Within PET-OMat-S (machine-learned potential), EuBi3 [P4/mmm] (+1.5% biaxial strain in the (001) plane) is found to have a total energy per atom referenced to zero strain of 0.996 meV atom⁻¹ and an average in-plane stress (tensile positive) of 0.206 GPa.